DFT results

r2SCAN run on Si, Cr hopping between interstitial positions, path: the lowest for long-range travel, charge +1 (remark: this method missed its lab check) finished: lowest principal value of the saddle's elastic dipole less the ground state's orientation average (positive if it expands the crystal) = 0.9 eV, middle principal value of the saddle's elastic dipole less the ground state's orientation average (positive if it expands the crystal) = 5.1 eV, highest principal value of the saddle's elastic dipole less the ground state's orientation average (positive if it expands the crystal) = 5.1 eV